A calcium atom occupying a potassium lattice site in RuK2F2Cl4 (C2/m) (substituted fraction x = 1/8) was studied in HLE16 (remark: doubtful: the moment doesn't fit the electron count, so bands are partly filled on this k-mesh), where its net μ$_{spin}$ per cell equals 3.886 μ_B and its max. atomic spin moment m$_s$ equals 1.708 μ_B.
A neutral vacant hafnium site (VHf) in ordered HfSn$_{0.5}$Ge$_{0.5}$O$_4$ (C2/m, monoclinic) (36-atom cell) was studied in DFT (PBEsol), where its net μ$_{spin}$ per cell equals 3.927 μ_B and its max. atomic spin moment m$_s$ equals 0.418 μ_B.
Within rVV10, a nitrogen-on-oxygen substitution (NO) (2-fold site) in MgMoO$_4$ (C2/c, monoclinic) (1 in 24) is found to have a net μ$_{spin}$ per cell of 1 μ_B and a max. atomic spin moment m$_s$ of 0.520 μ_B.
An yttrium-on-niobium substitution (YNb) in trigonal LiNbO$_3$ (1 in 8) was studied in DFT (PBEsol), where its net μ$_{spin}$ per cell equals 2 μ_B and its max. atomic spin moment m$_s$ equals 0.458 μ_B.
Within r²SCAN+D3(BJ), a phosphorus-on-sulfur substitution (PS) (site 2 of 5) in ordered Sn$_{0.6}$Ge$_{0.4}$SSe (P1, triclinic) (1 in 10) is found to have a net μ$_{spin}$ per cell of 0.935 μ_B and a max. atomic spin moment m$_s$ of 0.278 μ_B.
A neutral vacant palladium site (VPd) (site 3 of 5) in CrPd$_{14}$Ga (P4/mmm, tetragonal) (32-atom cell) was studied in r2SCAN meta-GGA (remark: doubtful), where its net μ$_{spin}$ per cell equals 4.408 μ_B.
Within r²SCAN+rVV10, an oxygen-on-fluorine substitution (OF) (next to 6 F and 3 La) in tysonite LaF$_3$ (P$\bar{3}$c1, trigonal) (1 in 54) is found to have a net μ$_{spin}$ per cell of 1 μ_B and a max. atomic spin moment m$_s$ of 0.908 μ_B.
Within r²SCAN+D3(BJ), a neutral Mg vacancy (site 1 of 3) in Mg5VO6 (C2/m) (36-atom cell) is found to have a net μ$_{spin}$ per cell of 7 μ_B and a max. atomic spin moment m$_s$ of 1.994 μ_B.
A neutral N vacancy (next to 2 Al and 2 Ga) in InGaAl3N5 (Cm) (30-atom cell) was studied in r2SCAN meta-GGA (remark: doubtful: the run may have ended in a false, metastable or unconverged electronic or spin state), where its net μ$_{spin}$ per cell equals 0.333 μ_B and its max. atomic spin moment m$_s$ equals 0.027 μ_B.
Within r²SCAN+rVV10, a gold-on-silicon substitution (AuSi) (site 2 of 2) in two-layer pseudowollastonite (CaSiO$_3$) (1 in 6) is found to have a net μ$_{spin}$ per cell of 1 μ_B and a max. atomic spin moment m$_s$ of 0.349 μ_B.
A strontium-on-sodium substitution (SrNa) in NaBC (P6$_3$/mmc, hexagonal) (12.5% Sr) was studied in r2SCAN meta-GGA (remark: doubtful: the moment doesn't fit the electron count, so bands are partly filled on this k-mesh), where its net μ$_{spin}$ per cell equals 0.787 μ_B and its max. atomic spin moment m$_s$ equals 0.094 μ_B.
Within AM05, an antimony-on-germanium substitution (SbGe) in MgSc$_2$GeO$_6$ (R3, rhombohedral) (14.3% Sb) is found to have a net μ$_{spin}$ per cell of 1 μ_B and a max. atomic spin moment m$_s$ of 0.265 μ_B.
A vanadium-on-tin substitution in chalcopyrite-type ZnSnSb$_2$ (1 in 8) was studied in AK13 (remark: doubtful: the moment doesn't fit the electron count, so bands are partly filled on this k-mesh), where its net μ$_{spin}$ per cell equals 1.75 μ_B and its max. atomic spin moment m$_s$ equals 2.364 μ_B.
A titanium-on-bismuth substitution (TiBi) in Bi$_2$Se$_3$ (R$\bar{3}$c, rhombohedral) (1 in 12) was studied in DFT (PBEsol), where its net μ$_{spin}$ per cell equals 1 μ_B and its max. atomic spin moment m$_s$ equals 0.571 μ_B.
Within WC, an arsenic-on-silicon substitution (AsSi) in orthorhombic ZnSiN$_2$ (Pna2$_1$, orthorhombic) (1 in 8) is found to have a net μ$_{spin}$ per cell of 0.981 μ_B and a max. atomic spin moment m$_s$ of 0.245 μ_B.
A tin-on-chromium substitution (SnCr) in Cr$_2$Si$_2$O$_7$ (C2/m, monoclinic) (1 in 6) was studied in r²SCAN+rVV10 (remark: not the ground state), where its net μ$_{spin}$ per cell equals 14 μ_B and its max. atomic spin moment m$_s$ equals 2.575 μ_B.
Within r2SCAN meta-GGA, a neutral scandium-on-antimony antisite (ScSb) in ScSbO$_4$ (I4$_1$md, tetragonal) (24-atom cell) is found to have a net μ$_{spin}$ per cell of 1.999 μ_B and a max. atomic spin moment m$_s$ of 0.587 μ_B.
A neutral interstitial copper atom (Cu$_{i}$) in zinc-blende TiC (54-atom cell) was studied in r2SCAN meta-GGA (remark: doubtful: two programs disagree under PBEsol), where its net μ$_{spin}$ per cell equals 0.996 μ_B.
Hf substituting for Zn (site 2 of 2) in 4H-ZnS (P63mc) (1 in 16) was studied in DFT (PBEsol) (remark: doubtful: the moment doesn't fit the electron count, so bands are partly filled on this k-mesh), where its net μ$_{spin}$ per cell equals 1.853 μ_B and its max. atomic spin moment m$_s$ equals 0.636 μ_B.
A neutral Mn vacancy in RbMnCl2Br (I4/mcm) (40-atom cell) was studied in DFT-LDA, where its net μ$_{spin}$ per cell equals 3 μ_B and its max. atomic spin moment m$_s$ equals 4.648 μ_B.
Within MS-PBEl, a neutral W interstitial in MnWO4 (Cmcm) (36-atom cell) (remark: not the ground state) is found to have a net μ$_{spin}$ per cell of 30 μ_B and a max. atomic spin moment m$_s$ of 4.508 μ_B.
The neutral oxygen self-interstitial (O$_{i}$) in Ti$_2$VO$_5$ (C2/c, monoclinic) (32-atom cell) was studied in DFT (PBEsol) (remark: doubtful: it relaxed to a cell whose proportions differ from the given one's by over 8%), where its net μ$_{spin}$ per cell equals 8 μ_B and its max. atomic spin moment m$_s$ equals 1.466 μ_B.
Within r²SCAN+rVV10, a zinc-on-gallium substitution (ZnGa) (site 3 of 4) in Ga$_4$B$_3$As$_7$ (Cm, monoclinic) (1 in 12) (remark: doubtful) is found to have a net μ$_{spin}$ per cell of 0.250 μ_B and a max. atomic spin moment m$_s$ of 0.027 μ_B.
A neutral vacant phosphorus site (VP) (site 3 of 4) in InGa$_6$P$_7$ (P1, triclinic) (28-atom cell) was studied in r²SCAN+D4 (remark: doubtful: the moment doesn't fit the electron count, so bands are partly filled on this k-mesh), where its net μ$_{spin}$ per cell equals 0.667 μ_B and its max. atomic spin moment m$_s$ equals 0.088 μ_B.
Co substituting for Fe in NaFeS2O8 (C2/m) (1 in 4) was studied in r²SCAN+rVV10 (remark: not the ground state), where its net μ$_{spin}$ per cell equals 19 μ_B and its max. atomic spin moment m$_s$ equals 4.088 μ_B.
A tin-on-arsenic substitution (SnAs) in Na$_3$AsSe$_3$ (R3c, rhombohedral) (1 in 4) was studied in r2SCAN meta-GGA, where its net μ$_{spin}$ per cell equals 0.999 μ_B and its max. atomic spin moment m$_s$ equals 0.232 μ_B.
Within r2SCAN meta-GGA, a neutral calcium-on-cobalt antisite (CaCo) in Ca$_3$CoRhO$_6$ (R$\bar{3}$c, rhombohedral) (44-atom cell) is found to have a net μ$_{spin}$ per cell of 13 μ_B and a max. atomic spin moment m$_s$ of 2.886 μ_B.
Within r²SCAN+SOC, a hydrogen-on-oxygen substitution (H$_{O}$) in tetragonal LaVO$_4$ (I4$_1$/amd, tetragonal) (12.5% H) is found to have a net μ$_{spin}$ per cell of 1 μ_B, a max. atomic spin moment m$_s$ of 0.904 μ_B and a magnitude of the largest atomic orbital magnetic moment of 0.006 μ_B.
Se substituting for I (2-fold site) in Cs2CaI4 (I4/mmm) (1 in 20) was studied in DFT (PBEsol), where its net μ$_{spin}$ per cell equals 1 μ_B and its max. atomic spin moment m$_s$ equals 0.631 μ_B.
S substituting for N in Ba2NH (P-3m1) (1 in 9) was studied in DFT (PBEsol) (remark: doubtful), where its net μ$_{spin}$ per cell equals 0.331 μ_B and its max. atomic spin moment m$_s$ equals 0.006 μ_B.
A neutral vacant lutetium site (VLu) in YLuO$_3$ (R3c, rhombohedral) (30-atom cell) was studied in r2SCAN meta-GGA, where its net μ$_{spin}$ per cell equals 3 μ_B and its max. atomic spin moment m$_s$ equals 0.712 μ_B.
Ir substituting for Ni in ilmenite NiTiO3 (R-3) (1 in 8) was studied in BEEF-vdW, where its net μ$_{spin}$ per cell equals 13 μ_B and its max. atomic spin moment m$_s$ equals 1.481 μ_B.